Calculated properties

Mo12NiSi3 [Pmmm] | r2SCAN | Mo 4d projected DOS at the Fermi level (states/eV per Mo atom): 0.47 | Ni 3d projected DOS at the Fermi level (states/eV per Ni atom): 0.78 | Si 3p projected DOS at the Fermi level (states/eV per Si atom): 0.11
Au2AlSn [P21/m, no. 11] | r2SCAN | mean Bader charge on gold atoms: -1.27 e | mean Bader charge on aluminum atoms: 1.87 e | mean Bader charge on tin atoms: 0.66 e
CaPdF5 [Immm, no. 71] | HSE06 | computed band gap: 2.18 eV
CaCoIr2Ga4 [R-3m, no. 166], 193Ir nuclear gamma resonance (NGR) spectrum | r2SCAN | iridium isomer shift referenced to metallic iridium: 0.12 mm/s
Ti5Mo3 [Pmm2, no. 25] | r2SCAN | Ti–Mo nearest-neighbor distance: 2.67 angstrom | minimum Mo–Mo interatomic distance: 2.70 angstrom
Y4Ga2Te [I-42d, no. 122] | r2SCAN | average Bader volume per Y atom: 18.2 Å^3 | average Bader volume per Ga atom: 36.3 Å^3 | average Bader volume per Te atom: 39.1 Å^3
grumiplucite (Bi2HgS4) [C2/m, no. 12] | r2SCAN+rVV10 | electron effective mass: 0.29 m₀
Co3ZnAl4 [P4/mmm, no. 123] | r2SCAN | cobalt 3d occupation number per atom: 8.1 | centroid of the occupied Co 3d PDOS (E_F = 0): -2.07 eV | zinc 3d occupation number per atom: 9.9 | centroid of the occupied Zn 3d PDOS (E_F = 0): -8.45 eV | aluminum 3p occupation number per atom: 2.5 | centroid of the occupied Al 3p PDOS (E_F = 0): -4.56 eV
AcThTe6 [Amm2, no. 38] | r2SCAN+rVV10 | mean Bader charge on actinium atoms: 1.83 e | mean Bader charge on thorium atoms: 1.96 e | mean Bader charge on tellurium atoms: -0.63 e
Cs2PuO2F4 [C2/m, no. 12] | r2SCAN+U | magnitude of the O quadrupole coupling constant: 2.53 MHz | position of the highest-frequency peak in the oxygen NQR spectrum: 0.759 MHz | fluorine electric field gradient (V_zz): -4.23 ×10²¹ V/m² | η of the EFG at F: 0.99
AuSn2As [R-3m, no. 166] | r2SCAN | D(E_F) with spin-orbit interaction: 0.31 per eV per atom
La8As3NSe4 [R-3m, no. 166] | r2SCAN+rVV10 | reflectance dip wavelength: 740 nm | reflectance at the dip: 6 %
K3Ta2BS11 [Cc, no. 9] | r2SCAN+rVV10 | E_hull: 7 meV atom⁻¹ | atomization energy per atom: 4.53 eV per atom | crystal density: 3.41 g/cm3 | SOC-corrected formation energy: -1.023 eV per atom
Y4RhAl [F-43m] | r2SCAN | B_0: 66 GPa
Mn4AuGeC2 [P-6m2, no. 187] | r2SCAN | ρ × λ (worst axis): 46.2 ×10⁻¹⁶ Ω m²
Cs3K2CuP2 [R-3m, no. 166] | HSE06 | computed band gap: 2.10 eV